DFT results

Y6TaNbO14 (C2) / r2SCAN meta-GGA / formation energy per atom -3.74 eV atom⁻¹
Zr4Se3S (C2) / DFT (PBEsol) / formation energy per atom -1.55 eV atom⁻¹
AgIn8 (I4/mmm) / SevenNet-0 (machine-learned potential) / formation energy per atom 0.02 eV atom⁻¹
Ca4GeSe5 (I4) / HSE06 hybrid DFT / formation energy per atom -1.79 eV atom⁻¹
SrMg2I6 (C2/m), free-standing 2D crystal, 1 layer / rev-vdW-DF2 / formation energy per atom -1.52 eV atom⁻¹
HfPt2Se3Te3 (Cm) / r²SCAN+D3(BJ) / formation energy per atom -0.70 eV atom⁻¹
Ga6N2As3Sb (Pmm2) / DFT (PBEsol) / formation energy per atom -0.15 eV atom⁻¹
Mo3WSe6S2 (Cm) / MACE-MPA-0+D3(BJ) (machine-learned potential) / formation energy per atom -0.74 eV atom⁻¹
Pt2PdB (Cmcm) / vdW-DF2 (remark: doubtful: it includes the strain energy of another functional's geometry) / formation energy per atom -0.05 eV atom⁻¹
magnesium peroxide (Pa-3) / HSE06 hybrid DFT / formation energy per atom -1.79 eV atom⁻¹ [experiment: formation enthalpy -148.9 kcal/mol (298 K)]
VCr3Pt12 (Im-3m) / SevenNet-l3i5 (machine-learned potential) / formation energy per atom -0.33 eV atom⁻¹
LiAgAl2Sn2Se8 (Imm2) / SCAN (remark: doubtful: it includes the strain energy of another functional's geometry) / formation energy per atom -0.67 eV atom⁻¹
CaMgGe4O10 (Pmc21) / SevenNet-0 (machine-learned potential) / formation energy per atom -2.02 eV atom⁻¹
Ti6GeSi2 (P-62m) / DFT (PBEsol) / formation energy per atom -0.71 eV atom⁻¹
LiBaP (P63/mmc) / vdW-DF3-opt2 (remark: doubtful: it includes the strain energy of another functional's geometry) / formation energy per atom -0.99 eV atom⁻¹
MgSc2Zn (P4mm) / AM05 (remark: doubtful: it includes the strain energy of another functional's geometry) / formation energy per atom -0.09 eV atom⁻¹
magnesium orthosilicate (Fddd) / MACE-MPA-0 (machine-learned potential) / formation energy per atom -2.89 eV atom⁻¹ [experiment: Mg2SiO4 (Pnma): formation enthalpy -2174 kJ/mol (298 K)]
MoCu2Ru2Ni3 (Pmm2) / r²SCAN+rVV10 / formation energy per atom 0.19 eV atom⁻¹
B4As3P (P63mc) / PBEsol+D3 (remark: doubtful: it includes the strain energy of another functional's geometry) / formation energy per atom -0.13 eV atom⁻¹
Sr2Ag3ZnAl4 (P-4m2) / DFT (PBEsol) / formation energy per atom -0.27 eV atom⁻¹
Ca3Ir2Ge4 (C2/m) / HSE06 hybrid DFT (remark: doubtful: it includes the strain energy of another functional's geometry) / formation energy per atom -0.68 eV atom⁻¹
BaAu3Tl3 (Pmmn) / r²SCAN+D3(BJ)-ATM / formation energy per atom -0.37 eV atom⁻¹
SrAlSi2 (P-3m1) / HSE06 hybrid DFT / formation energy per atom -0.33 eV atom⁻¹
WReSe3S, free-standing 2D crystal / DFT (PBEsol) / formation energy per atom -0.41 eV atom⁻¹